Calculated properties

- RuCuAl2 (P4/mmm): RPA@PBEsol (remark: doubtful: it includes the strain energy of another functional's geometry) formation enthalpy -0.52 eV per atom
- AsIn₃Sb₂ (P-3m1, No. 164), P-3m1 order with 17% unlike pairs: HSE06 hybrid DFT (remark: doubtful: it includes the strain energy of another functional's geometry) formation enthalpy -0.03 eV per atom
- In₂La₂Lu₂O (I4/mmm, No. 139): MACE-MPA-0 (machine-learned potential) formation enthalpy -1.18 eV per atom
- Au2N4TeSe (P-1), P-1 order with 67% unlike pairs: DFT-LDA (remark: doubtful: it includes the strain energy of another functional's geometry) formation enthalpy 0.02 eV per atom
- Sr2Ta2O7 (C2/m): SCAN+rVV10 formation enthalpy -3.27 eV per atom
- Hg₅S₂Te₄Zn (P3m1, No. 156): r2SCAN meta-GGA formation enthalpy -0.24 eV per atom
- MgMn2SSe2 (Imm2): DFT (PBEsol) (remark: not the ground state) formation enthalpy -0.59 eV per atom
- LaAg4In (Cmmm): WC (remark: doubtful: it includes the strain energy of another functional's geometry) formation enthalpy -0.23 eV per atom
- GaPt₆W (P4/mmm, No. 123): DFT (PBEsol) formation enthalpy -0.34 eV per atom
- Ga₄STe₅ (C2/m, No. 12): DFT (PBEsol) formation enthalpy -0.19 eV per atom
- HfO₆Sc₂Sr (P4/mmm, No. 123): r2SCAN meta-GGA formation enthalpy -3.14 eV per atom
- RbTiBr3 (P63/mmc): DFT (PBEsol) formation enthalpy -1.51 eV per atom
- Pb8Se5STe2 (F222): PET-MAD-S 1.6 (machine-learned potential) formation enthalpy -0.62 eV per atom
- Al₃Ir₂Nb (P4/mmm, No. 123): PET-OMat-S (machine-learned potential) formation enthalpy -0.73 eV per atom
- SrMgCu4Sn2 (R-3m): OFR2 (remark: doubtful: it includes the strain energy of another functional's geometry) formation enthalpy -0.14 eV per atom
- C₆H₈N₂O₂Se (P2₁/c, No. 14): HSE06+D3(BJ) (remark: doubtful: it includes the strain energy of another functional's geometry) formation enthalpy -0.12 eV per atom